gas-phase reaction BHCl2 → BHCl + Cl
functional: PBE0-D3(BJ)
remark: not checked against measurements
bond-breaking enthalpy at 298 K: 504.6 kJ mol⁻¹
reaction entropy at 298 K and 1 bar: 137 J/(mol K)